Li<sub>6</sub>Bi<sub>7</sub>Te<sub>14</sub> [P-3m1, no. 164]; r2SCAN+rVV10; formation energy: -0.5 eV per atom
α-tetraphosphorus tetrasulfide; r2SCAN+rVV10; net magnetic moment: 0.0 μB per atom
CdSc2Se4 [Fd-3m]; DFT-r2SCAN; bulk modulus: 64 GPa
W<sub>14</sub>Os<sub>3</sub>Ir<sub>15</sub> [P2<sub>1</sub>/m, no. 11]; DFT-r2SCAN; bulk modulus: 365 GPa
YZr<sub>2</sub>N<sub>3</sub> [P-3m1, no. 164]; DFT-r2SCAN; net magnetic moment: 0.0 μB per atom
tellurium disulfide [P-3m1, no. 164]; optB86b-vdW; volume: 24 Å³ per atom
Ni3V2O8 [R-3m]; DFT-HSE06; formation energy: -2.0 eV per atom
HfGe<sub>2</sub>Se<sub>2</sub> [P4/nmm, no. 129]; r2SCAN+rVV10; volume: 20 Å³ per atom
NaSrPd6Si [F-43m], (100) surface; DFT-r2SCAN; surface energy: 1.3 J/m²
LiSr<sub>6</sub>La<sub>2</sub>V<sub>3</sub>O<sub>16</sub> [C2/m, no. 12]; r2SCAN+U (remark: the magnetic order is undecided); net magnetic moment: 0.1 μB per atom
Mg<sub>2</sub>HgS<sub>3</sub>(110) slab [Cmc2<sub>1</sub>, no. 36]; r2SCAN+rVV10; ionization potential: 6.6 eV
Au<sub>2</sub>SiO<sub>3</sub>(001) slab [C2/c, no. 15]; DFT-r2SCAN; ionization potential: 6.0 eV